LDA run on cubic PdV (#221) (remark: doubtful) finished: mean magnitude of the group velocity on the Fermi surface = 2.967 10⁵ m/s, spin polarization P close to the Fermi level = 33.59 %
r²SCAN run on hexagonal AlSb (aluminum antimonide) (#194) finished: mean magnitude of the group velocity on the Fermi surface = 8.549 10⁵ m/s, total energy per atom referenced to the zinc-blende (B3) structure = 282.2 meV per atom
GGA-PBEsol run on tetragonal Rh3Cu (#123), lattice parameters set to Ag3Cu values (remark: doubtful) finished: mean magnitude of the group velocity on the Fermi surface = 3.251 10⁵ m/s
LDA run on orthorhombic TiRuNiZn (#47), lattice parameters set to ScRuNiZn values finished: mean magnitude of the group velocity on the Fermi surface = 3.395 10⁵ m/s, maximum site-projected spin moment = 0.000 μB
GGA-PBEsol run on monoclinic NbZn (#11), lattice parameters set to MoZn values (remark: doubtful) finished: mean magnitude of the group velocity on the Fermi surface = 3.754 10⁵ m/s
LAK run on tetragonal Au2AgZn (#123) (remark: doubtful) finished: mean magnitude of the group velocity on the Fermi surface = 11.34 10⁵ m/s
LDA run on Sr2NiCu (R3m) (remark: doubtful) finished: mean magnitude of the group velocity on the Fermi surface = 3.706 10⁵ m/s
r²SCAN run on La3Ge (Pm-3m) (remark: doubtful) finished: mean magnitude of the group velocity on the Fermi surface = 3.721 10⁵ m/s
WC run on cubic Hf2CuIr (#225) (remark: doubtful) finished: mean magnitude of the group velocity on the Fermi surface = 3.972 10⁵ m/s
BEEF-vdW run on ScNb2Mg (P4/mmm) finished: mean magnitude of the group velocity on the Fermi surface = 2.624 10⁵ m/s
GGA-PBEsol run on AgGe (Cmcm) (remark: doubtful) finished: mean magnitude of the group velocity on the Fermi surface = 9.287 10⁵ m/s
rev-vdW-DF2 run on cubic PtGe2 (platinum digermanide) (#225), lattice parameters set to PtSn2 values (remark: doubtful) finished: mean magnitude of the group velocity on the Fermi surface = 6.720 10⁵ m/s
HSE run on tetragonal MgLaSn2 (#123) (remark: doubtful) finished: mean magnitude of the group velocity on the Fermi surface = 6.117 10⁵ m/s
GGA-PBEsol run on AlGeS2 (R-3m), on the lattice of AlSnS2 finished: mean magnitude of the group velocity on the Fermi surface = 4.678 10⁵ m/s, orientationally averaged unscreened plasma frequency = 3.701 eV, intraband plasma frequency ωp (E ∥ ab) = 4.001 eV, bare c-axis plasma frequency ωp,c = 3.014 eV, direction-averaged resistivity scaling figure of merit (ρ0λ) = 23.31 10⁻¹⁶ Ω m², (ρλ)_ab = 20.05 10⁻¹⁶ Ω m²
HSE run on tetragonal ZrCdGa2 (#123) (remark: doubtful) finished: mean magnitude of the group velocity on the Fermi surface = 8.308 10⁵ m/s
GGA-PBEsol run on tetragonal PtPd2Cd (#123) (remark: doubtful) finished: mean magnitude of the group velocity on the Fermi surface = 3.621 10⁵ m/s
HSE run on rhombohedral InSnSb2 (#166) finished: mean magnitude of the group velocity on the Fermi surface = 10.72 10⁵ m/s, Hill shear modulus = 23.72 GPa, Young's modulus (Voigt–Reuss–Hill average) = 62.58 GPa, stiffness matrix element C11 = 93.25 GPa, stiffness matrix element C12 = 34.10 GPa, stiffness matrix element C13 = 46.67 GPa
r²SCAN run on AlSbAs2 (Cm) (remark: doubtful) finished: mean magnitude of the group velocity on the Fermi surface = 10.77 10⁵ m/s
GGA-PBEsol run on tetragonal Cd2PtAg (#123) (remark: doubtful) finished: mean magnitude of the group velocity on the Fermi surface = 9.684 10⁵ m/s
LAK run on tetragonal VRh2Pt (#123) finished: mean magnitude of the group velocity on the Fermi surface = 3.320 10⁵ m/s
mBEEF run on tetragonal La2RhPd (#123) (remark: doubtful) finished: mean magnitude of the group velocity on the Fermi surface = 5.333 10⁵ m/s
GGA-PBEsol run on AuCa (Cmcm) (remark: doubtful) finished: mean magnitude of the group velocity on the Fermi surface = 5.163 10⁵ m/s
revTPSS run on tetragonal TiPd (#129) finished: mean magnitude of the group velocity on the Fermi surface = 2.587 10⁵ m/s
r²SCAN run on L12 VPt3, +2% [111] uniaxial strain, lateral dimensions fixed (remark: doubtful) finished: mean magnitude of the group velocity on the Fermi surface = 2.913 10⁵ m/s
LAK run on cubic RuIrGa2 (#225) (remark: doubtful) finished: mean magnitude of the group velocity on the Fermi surface = 9.329 10⁵ m/s
r2SCAN-L run on hexagonal CaLa3 (#187), lattice parameters set to CaY3 values (remark: doubtful) finished: mean magnitude of the group velocity on the Fermi surface = 1.884 10⁵ m/s
r²SCAN run on hcp Pt (P63/mmc) finished: mean magnitude of the group velocity on the Fermi surface = 3.958 10⁵ m/s
r²SCAN run on cubic InZn2Sn (#225) (remark: doubtful) finished: mean magnitude of the group velocity on the Fermi surface = 10.51 10⁵ m/s
OFR2 run on hexagonal LiIr (#187) (remark: doubtful) finished: mean magnitude of the group velocity on the Fermi surface = 4.870 10⁵ m/s
r²SCAN run on cubic Al3Y (#221), lattice parameters set to Mg3Y values (remark: doubtful) finished: mean magnitude of the group velocity on the Fermi surface = 5.823 10⁵ m/s
r²SCAN run on orthorhombic Nb3Pd (#65) finished: mean magnitude of the group velocity on the Fermi surface = 4.744 10⁵ m/s, orientationally averaged unscreened plasma frequency = 6.049 eV, direction-averaged resistivity scaling figure of merit (ρ0λ) = 7.961 10⁻¹⁶ Ω m², energy relative to the Pm-3n phase = -10.95 meV per atom
r²SCAN run on orthorhombic NiPdAgIn (#47) (remark: doubtful) finished: mean magnitude of the group velocity on the Fermi surface = 5.021 10⁵ m/s